compound; case; theory; remark; ΔE‡_elec(gas) contribution to ΔG‡ (25 °C) [kJ mol⁻¹]; implicit solvation term in ΔG‡ (25 °C) [kJ mol⁻¹]; zero-point energy contribution to the Gibbs free energy of activation at 25 °C [kJ mol⁻¹]; thermal enthalpy component of the free energy barrier at 25 °C [kJ mol⁻¹]; entropic contribution (−TΔS‡) to the Gibbs free energy of activation at 25 °C [kJ mol⁻¹]
the aqueous cleavage of the Hf-N bond of Hf(OH)3-NHHf(OH)3 (a cluster model of the oxidised surface of a nitride of Hf) by HCl; 3 further explicit waters, etchant at 1 mol/L, its parts already together, a path on which the metal first binds the new group; ωB97M-V/SMD//B3LYP-D4; "this method missed its lab check; the metal has fewer neighbors than in many solids, so may react far more easily than its film; the metal may hold too few waters; ωB97M-V's barriers on metals are below measured ones; forms with a further bridge, which can be much lower, were left out"; 92.8; -34.9; 0.1; -3.9; 8.5